At the r²SCAN+rVV10 level, C10H8Er2N4O14S in C2/c shows a zz component of the S electric-field-gradient tensor in its principal axis system of -1.27 ×10²¹ V/m², a η of the EFG at S of 0.40, a S quadrupolar coupling constant CQ (absolute value) of 2.13 MHz and a highest NQR transition frequency for S of 1.09 MHz.
According to r²SCAN+U, A-site-ordered BaYMn2O6 in C2/m has a zz component of the Ba electric-field-gradient tensor in its principal axis system of -7.15 ×10²¹ V/m², a η of the EFG at Ba of 0.07, a Ba quadrupolar coupling constant CQ (absolute value) of 40.8 MHz, a highest NQR transition frequency for Ba of 20.4 MHz, a zz component of the Y electric-field-gradient tensor in its principal axis system of -2.09 ×10²¹ V/m² and a η of the EFG at Y of 0.36.
According to r²SCAN+rVV10, Rb4TlLa3S8 in R-3m has a zz component of the Tl electric-field-gradient tensor in its principal axis system of 1.44 ×10²¹ V/m², a η of the EFG at Tl of 0.00, a zz component of the La electric-field-gradient tensor in its principal axis system of 6.27 ×10²¹ V/m², a η of the EFG at La of 0.06, a La quadrupolar coupling constant CQ (absolute value) of 31.2 MHz and a highest NQR transition frequency for La of 6.69 MHz.
According to r²SCAN+rVV10, CdSnSbAs in I212121 has a zz component of the Cd electric-field-gradient tensor in its principal axis system of -2.11 ×10²¹ V/m², a η of the EFG at Cd of 0.50, a zz component of the Sn electric-field-gradient tensor in its principal axis system of -3.11 ×10²¹ V/m², a η of the EFG at Sn of 0.63, a zz component of the Sb electric-field-gradient tensor in its principal axis system of -24.6 ×10²¹ V/m² and a η of the EFG at Sb of 0.73.
At the r²SCAN level, Nb3Mo3AlSn in R3 shows a zz component of the Nb electric-field-gradient tensor in its principal axis system of 6.29 ×10²¹ V/m², a η of the EFG at Nb of 0.80, a Nb quadrupolar coupling constant CQ (absolute value) of 48.7 MHz, a highest NQR transition frequency for Nb of 7.67 MHz, a zz component of the Mo electric-field-gradient tensor in its principal axis system of 9.73 ×10²¹ V/m² and a η of the EFG at Mo of 0.61.
At the r²SCAN level, La2GeSi3 in Pmm2 shows a zz component of the Ge electric-field-gradient tensor in its principal axis system of -10.4 ×10²¹ V/m², a η of the EFG at Ge of 0.47, a Ge quadrupolar coupling constant CQ (absolute value) of 49.3 MHz and a highest NQR transition frequency for Ge of 8.07 MHz.
According to r²SCAN, Na2CeF6 in P321 has a zz component of the Na electric-field-gradient tensor in its principal axis system of 0.99 ×10²¹ V/m², a η of the EFG at Na of 0.00, a Na quadrupolar coupling constant CQ (absolute value) of 2.48 MHz, a highest NQR transition frequency for Na of 1.24 MHz, a zz component of the Ce electric-field-gradient tensor in its principal axis system of 2.99 ×10²¹ V/m² and a η of the EFG at Ce of 0.00.
According to r²SCAN, Ca5Pd2In in I4/mcm has a zz component of the Pd electric-field-gradient tensor in its principal axis system of -6.92 ×10²¹ V/m², a η of the EFG at Pd of 0.01, a Pd quadrupolar coupling constant CQ (absolute value) of 110 MHz, a highest NQR transition frequency for Pd of 33.1 MHz, a zz component of the In electric-field-gradient tensor in its principal axis system of 1.06 ×10²¹ V/m² and a η of the EFG at In of 0.00.
At the r²SCAN+rVV10 level, La4SBr5 in C2/m shows a zz component of the S electric-field-gradient tensor in its principal axis system of 1.46 ×10²¹ V/m², a η of the EFG at S of 0.25, a S quadrupolar coupling constant CQ (absolute value) of 2.45 MHz and a highest NQR transition frequency for S of 1.24 MHz.
At the r²SCAN level, TaNbNiP in P21/m shows a zz component of the Ta electric-field-gradient tensor in its principal axis system of -10.5 ×10²¹ V/m², a η of the EFG at Ta of 0.23, a Ta quadrupolar coupling constant CQ (absolute value) of 807 MHz, a highest NQR transition frequency for Ta of 172 MHz, a zz component of the Nb electric-field-gradient tensor in its principal axis system of -1.53 ×10²¹ V/m² and a η of the EFG at Nb of 0.83.
At the r²SCAN+rVV10 level, Ag2CdSnTe4 in I-42m shows a zz component of the Te electric-field-gradient tensor in its principal axis system of 41.2 ×10²¹ V/m² and a η of the EFG at Te of 0.44.
At the r²SCAN level, HfCu4Zn5 in P4/mmm shows a zz component of the Hf electric-field-gradient tensor in its principal axis system of 7.20 ×10²¹ V/m², a η of the EFG at Hf of 0.00, a Hf quadrupolar coupling constant CQ (absolute value) of 587 MHz and a highest NQR transition frequency for Hf of 126 MHz.